DFT results

At the r2SCAN level, a (10-11) slab of Hf2(CN2)N2 (#164) (remark: on (10−11), next to Hf and N) shows a dissociative adsorption barrier of gas-phase H2 (r2SCAN) of 0.43 eV, a dissociation barrier of adsorbed H2 (r2SCAN) of 0.56 eV and an ETS for H2 dissociation in r2SCAN of 0.43 eV.
According to r2SCAN, a (0001) slab of Ga4V7O16 (gallium vanadium oxide) (#166) (remark: on (0001), next to Ga and O) has a dissociative adsorption barrier of gas-phase H2 (r2SCAN) of 0.57 eV, a dissociation barrier of adsorbed H2 (r2SCAN) of 0.70 eV, an ETS for H2 dissociation in r2SCAN of 0.57 eV and a r2SCAN energy of H2 fragments coadsorbed on neighboring sites of -1.32 eV.
At the r2SCAN level, a (0001) slab of Ni5Zn3GaAs (nickel zinc gallium arsenide) (#160) (remark: on the second side of (0001), with the saddle 0.20 eV below the gas) shows a dissociative adsorption barrier of gas-phase H2 (r2SCAN) of 0 eV.
At the r2SCAN level, a (01-12) slab of Sc2V4O9 (scandium vanadium oxide) (#165) (remark: on (01−12), next to O and V) shows a dissociative adsorption barrier of gas-phase H2 (r2SCAN) of 0.44 eV, a dissociation barrier of adsorbed H2 (r2SCAN) of 0.70 eV, an ETS for H2 dissociation in r2SCAN of 0.44 eV and a r2SCAN energy of H2 fragments coadsorbed on neighboring sites of 0.18 eV.
At the r2SCAN level, a (001) slab of TlCu6Pd25S14 (thallium copper palladium sulfide) (#8) (remark: on the Pd side of (001), with the saddle 0.35 eV below the gas) shows a dissociative adsorption barrier of gas-phase H2 (r2SCAN) of 0 eV.
At the r2SCAN level, a (0001) slab of Sc2Hf5Tl2Al2C4 (#164) (remark: on the Sc side of (0001), nearest to Sc) shows a dissociative adsorption barrier of gas-phase H2 (r2SCAN) of 0.16 eV and an ETS for H2 dissociation in r2SCAN of 0.16 eV.
At the r2SCAN level, a (010) slab of Y11HfGe6Se6 (#5) (remark: on the Y5HfGe3Se3 side of (010), next to Ge and Hf) shows a dissociative adsorption barrier of gas-phase H2 (r2SCAN) of 0.55 eV, a dissociation barrier of adsorbed H2 (r2SCAN) of 0.76 eV, an ETS for H2 dissociation in r2SCAN of 0.55 eV and a r2SCAN energy of H2 fragments coadsorbed on neighboring sites of 0.40 eV.
At the r2SCAN level, a (0001) slab of Pd2V5Mo2N6 (palladium vanadium molybdenum nitride) (#156) (remark: on the second side of (0001), next to Pd) shows a dissociative adsorption barrier of gas-phase H2 (r2SCAN) of 0.02 eV, a dissociation barrier of adsorbed H2 (r2SCAN) of 0.18 eV, an ETS for H2 dissociation in r2SCAN of 0.02 eV and a r2SCAN energy of H2 fragments coadsorbed on neighboring sites of -0.60 eV.